First-principles data

gas-phase dissociative electron attachment e⁻ + SiMe3(OPh) → SiMe3⁻ + OPh / B2GP-PLYP-D3(BJ)//ωB97X-D3(BJ) (remark: not checked against measurements; spin-contaminated) / thermochemical threshold at 0 K 3.74 eV
isolated neutral Br–Sb atom pair, lowest electronic state found, spin-unrestricted / scalar-relativistic r2SCAN / N↑ − N↓ at 0.7 Å separation 2 / N↑ − N↓ at 0.8 Å separation 2 / N↑ − N↓ at 0.9 Å separation 2 / N↑ − N↓ at 1 Å separation 2 / N↑ − N↓ at 1.1 Å separation 2 / N↑ − N↓ at 1.2 Å separation 2
amorphous InGaZnO4 of low density (4.75 g/cm³), O atom (bonded to 3 In and 1 Zn; 3.67 Å from the defect) at an O vacancy (charge +2; the missing O was bonded to 1 In, 1 Ga and 1 Zn; nearest metals In at 2.4 Å, Zn at 2.5 Å, Ga at 3.0 Å, Ga at 3.4 Å and Zn at 3.8 Å) / LAK on r2SCAN geometries (remark: such values missed their lab check; a learned potential made the glass; includes a lasting rearrangement of the glass) / nuclear quadrupole coupling constant C_Q of ¹⁷O 1.71 MHz
subsurface interstitial H under the W(110) surface, 1.8 H atoms/nm², most stable site up to 2.15 Å deep / rev-vdW-DF2 / maximum displacement of the host atoms 0.14 Å / lattice distortion energy of the host 0.28 eV
aqueous-phase silicon–nitrogen bond hydrolysis assisted by H3PO4 in silicon nitride modeled as the Si(NH2)3-NHSi(OH)3 cluster, 3 further explicit waters, etchant at 1 mol/L, associative path / ωB97M-V/SMD//B3LYP-D4 (remark: this method missed its lab check) / Gibbs free energy of the product complex relative to the separated reactants at 25 °C -102.6 kJ mol⁻¹
gas-phase electron–NHBr collision process yielding the NBr⁺ fragment ion, a neutral H atom and 2 free electrons / B2GP-PLYP-D3(BJ)//ωB97X-D3(BJ) (remark: not checked against measurements; spin-contaminated) / thermochemical threshold at 0 K 13.95 eV
surface-hydroxylated (0001) α-Al2O3 (areal density of bridging OH = 15.3 nm⁻²), Ge atom (bonded to 4 F, and to O of the surface) of intact adsorbed GeF4, coverage 0.73 per nm² / r2SCAN ΔSCF on r2SCAN+rVV10 geometries (remark: not checked against measurements; a 3p hole stands in for the 3d one) / Ge 3d5/2 BE shift, initial-state part (reference: Ge bonded to 4 F in gas-phase GeF4) -2.15 eV
Al2O3 on GaN(0001), O vacancy (charge 0; 0.8 Å into the amorphous Al2O3 from the interface at the Ga face (0001) of GaN; nearest its centre are Al at 1.5 Å, Ga at 1.6 Å and Al at 2.1 Å) in a stack / PBEsol on HSE06 geometries (remark: atoms' shifts narrowly missed their lab check; one small model of the interface; the glass has partly ordered) / defect-induced Al 2p BE shift in the initial-state approximation (one atom, 3.4 Å from the defect center) -0.04 eV / initial-state contribution to the defect-induced Ga 2p binding-energy shift ΔEB, averaged over 2 atoms at a distance of 3.5 Å from the defect center -0.04 eV / defect-induced O 1s BE shift in the initial-state approximation (one atom, 3.6 Å from the defect center) -0.11 eV